{"formula": "VCrCl₆ (vanadium chromium chloride)", "case": "two-dimensional structure, -1% in-plane uniaxial strain perpendicular to the shortest lattice vector", "xc": "PBE", "remark": "doubtful: the cells may differ in a second way, such as a distortion that only some of them made, so their differences needn't come from the stated change", "calculated band gap [eV]": 0.16}